Hf interstitial at the 90° Shockley partial dislocation in Si (space group Fd-3m) (Burgers vector 1/6⟨112⟩, line along ⟨110⟩, glide plane (111), core structure: glide set, with the single-period reconstruction, one defect per 15.4 Å of line) was studied in DFT-r2SCAN, where its shortest bond length of Hf at the dislocation core in the +1 charge state equals 2.45 Å, its Löwdin Q(Hf), core site, charge state +1 equals 0.32 e, its Hirshfeld moment on the Hf atom at the dislocation core (q = +1) equals 0.19 μ_B, its separation between the most favourable binding site and the centre of the dislocation core in charge state +1 equals 1.3 Å and its ΔV/V (Voronoi) of its most favorable site in the clean core (q = +1) equals 1.8 %.